First-principles data

RuO(EtCp) adsorbed on Ru(10-11) by optB88-vdW//rev-vdW-DF2 (remark: the same calculation in rev-vdW-DF2 missed its lab check) => formation energy relative to Ru(s), CH4(g), H2O(g) and H2(g) 4.89 eV